crystal  space group  method  bulk modulus [GPa]
HfTiNb2C2N2  P4/mmm  DFT (PBEsol)  296